- (11-20) LaPdSi surface (P63/mmc, No. 194), film 6.3 angstroms in thickness: DFT (PBEsol) work function 3.6 eV
- ZrIn2Ga (I4/mmm), (100) surface, 6.1 Å film: mTASK (remark: doubtful: the run may have ended in a false, metastable or unconverged electronic or spin state) work function 3.7 eV
- (001) Al2VO5 surface (Cmcm, No. 63), film 14.3 angstroms in thickness: r2SCAN+D3(BJ)-ATM (remark: doubtful) work function 5.7 eV
- (110) Sc2RuPd surface (P4/mmm, No. 123), film 6.8 angstroms in thickness: DFT (PBEsol) work function 4.1 eV
- (11-20) ordered In0.75Ga0.25Te surface (R-3m, No. 166), film 6.4 angstroms in thickness: HSE06 hybrid DFT work function 4.2 eV
- (110) ScZr2Bi surface (Cmcm, No. 63), film 8.3 angstroms in thickness: DFT-LDA work function 3.7 eV
- BaPtGa2 (R-3m), (11-20) surface, 6.4 Å film: r2SCAN meta-GGA work function 3.3 eV
- MgYPt2, (110)-oriented film, thickness of about 7 Å, with substitution of the outermost Mg by Cd: BEEF-vdW work function 4.2 eV
- (110) Rb3As2 surface (C2/c, No. 15), film 18.9 angstroms in thickness: DFT (PBEsol) work function 1.9 eV
- (100) YCu4As2 surface (P42/mnm, No. 136), film 11.0 angstroms in thickness: rMS-RPBEl work function 4.4 eV
- (10-10) Ti3TaNb2Ru6 surface (P-3m1, No. 164), film 7.6 angstroms in thickness: DFT (PBEsol) work function 3.9 eV
- Mg7Sn (I4/mmm), (100) surface, 11.2 Å film: BEEF-vdW work function 3.9 eV
- Rh4Pd, (001)-oriented film, slab thickness ca. 14 Å, Miller indices {110} referred to the underlying cubic lattice: r2SCAN meta-GGA work function 4.8 eV
- ScPtGaAl, (110) film, about 12 Å thick (on the ordered crystal's own axes), with Lu for the outermost Sc: DFT (PBEsol) work function 3.2 eV
- (110) Y2ScZn surface (P4mm, No. 99), film 4.8 angstroms in thickness: HSE06 hybrid DFT work function 3.0 eV
- RuGa2 (Fddd), (001) surface, 8.7 Å film: DFT-LDA work function 4.5 eV
- YSc2Te4, (001)-oriented film, thickness t ≈ 13 Å (ordered-cell indices), Se substitution at the outermost Te sites: v2-sregTM work function 4.7 eV
- (101) YMn2Ga4 surface (I4/mmm, No. 139), film 12.1 angstroms in thickness: r2SCAN+rVV10 work function 4.6 eV
- (101) Ti2IrGe2 surface (P4/mnc, No. 128), film 9.6 angstroms in thickness: r2SCAN meta-GGA work function 4.6 eV
- V2MnPd8, (100)-oriented film, thickness t ≈ 13 Å (ordered-cell indices), Ag substitution at the outermost Pd sites: DFT (PBEsol) (remark: doubtful) work function 4.0 eV
- YbPb3, (111) film, about 8 Å thick: DFT-LDA work function 3.9 eV
- (10-10) Ti3Ni3Ge2Si surface (P-62m, No. 189), film 16.0 angstroms in thickness: HSE06 hybrid DFT work function 3.7 eV
- (110) Nb2MoNi surface (P4/mmm, No. 123), film 6.8 angstroms in thickness: vdW-DF-C09 work function 4.3 eV
- (100) Au2Ag2SnBi surface (I4mm, No. 107), film 8.3 angstroms in thickness: r2SCAN meta-GGA work function 4.3 eV